Crystal, Space group, Method, Result, experimental value
monoclinic lithium bicarbonate, Cc, HSE06, calculated E_g^dir 7.47 eV; ρ_calc 1.91 g/cm³, -
monoclinic Ca1 Mn3 O8 Ti1, Cm, r2SCAN, calculated E_g^dir 1.31 eV, -
orthorhombic H2 O10 S1 Sb4, Pca2_1, HSE06, calculated E_g^dir 4.59 eV; calculated band gap in the presence of spin-orbit coupling 4.56 eV, -
trigonal cuprous chloride, P-3, HSE06, calculated E_g^dir 3.15 eV, CuCl (F-43m): band gap 3.4 eV